SiGe [Pmma, #51], +3.6% [001] uniaxial strain by DFT (PBE) → volume per atom 22 Å^3/atom
TiAl [Pmm2, #25] by DFT (PBE) → volume per atom 17 Å^3/atom
SnGe [P6₃/mmc, #194] by DFT-LDA → volume per atom 23 Å^3/atom
MnCoNi₂B₂ [Fmm2, #42] by MACE-MPA-0 (machine-learned potential) → volume per atom 9 Å^3/atom